At the GGA-PBE level, SrPbZr2O6 (I4mm, tetragonal) shows a ΔE_f of -2.89 eV/atom.
At the LDA level, Sc2CoRuO6 (C2/m, monoclinic) (remark: doubtful: it includes the strain energy of another functional's geometry) shows a ΔE_f of -2.43 eV/atom.
According to r²SCAN, HfTi4Cr2N7 (R3m, rhombohedral) (remark: doubtful: it includes the strain energy of another functional's geometry) has a ΔE_f of -1.58 eV/atom.
At the r²SCAN level, B3P2As (Cmc21) shows a ΔE_f of -0.34 eV/atom.
According to r2SCAN+rVV10, NaHgB2C2 (P-3m1, trigonal) (remark: doubtful: it includes the strain energy of another functional's geometry) has a ΔE_f of 0.13 eV/atom.
At the GGA-PBEsol level, ordered Mg0.625Cd0.375S (P222, orthorhombic) shows a ΔE_f of -1.12 eV/atom.
According to PBE+U, Tl2MnF4 (P4122, tetragonal) has a ΔE_f of -2.40 eV/atom.
At the SevenNet-l3i5 (machine-learned potential) level, WPt3 (I4/mmm, tetragonal) shows a ΔE_f of -0.27 eV/atom.
At the MACE-MPA-0 (machine-learned potential) level, MgCdSn2O6 (R3, rhombohedral) shows a ΔE_f of -1.91 eV/atom.
According to rev-vdW-DF2, Pb3Se2Te (C2/m) (C2/m order) (remark: doubtful: it includes the strain energy of another functional's geometry) has a ΔE_f of -0.51 eV/atom.
At the GGA-PBEsol level, La2ScAlO6 (P4/mmm, tetragonal) shows a ΔE_f of -3.41 eV/atom.
According to GGA-PBEsol, Hf2WMo2C5 (R-3m) has a ΔE_f of -0.35 eV/atom.
At the GGA-PBE level, Co3TlN (Pm-3m, cubic) (FM state) (remark: doubtful) shows a ΔE_f of 0.22 eV/atom.
At the WC level, VW2MoSi8 (P2/m, monoclinic) (remark: doubtful: it includes the strain energy of another functional's geometry) shows a ΔE_f of -0.48 eV/atom.
According to PBE+D3(BJ), V2WMoS8 (P-6m2, hexagonal) has a ΔE_f of -0.98 eV/atom.
At the GGA-PBE level, Sc2InAlO6 (R3, rhombohedral) shows a ΔE_f of -2.85 eV/atom.
According to r2SCAN+rVV10, Ge2Ga2Te5 (P-3m1, trigonal) has a ΔE_f of -0.13 eV/atom.
At the LDA level, SnCdSeTe (P4/nmm, tetragonal) (remark: doubtful: it includes the strain energy of another functional's geometry) shows a ΔE_f of -0.31 eV/atom.
According to GGA-PBE, rock-salt tin selenide (Fm-3m, cubic) (remark: doubtful: it includes the strain energy of another functional's geometry) has a ΔE_f of -0.44 eV/atom. In experiments on SnSe (Pnma), the formation enthalpy is -91 kJ/mol.
According to GGA-PBE, Na2RuO3 (C2/m, monoclinic) has a ΔE_f of -1.40 eV/atom.
According to PBE+D3(BJ), PbZnSiS4 (R3m, rhombohedral) has a ΔE_f of -0.44 eV/atom.
At the LDA level, ScAlO3 (Imma) (remark: doubtful: it includes the strain energy of another functional's geometry) shows a ΔE_f of -3.65 eV/atom.
According to PET-OMat-S (machine-learned potential), CrNiPt2Cd2 (R3m, rhombohedral) (remark: not the ground state) has a ΔE_f of 0.23 eV/atom.
At the GGA-PBEsol level, SrPbSe2 (R-3m, rhombohedral) shows a ΔE_f of -1.29 eV/atom.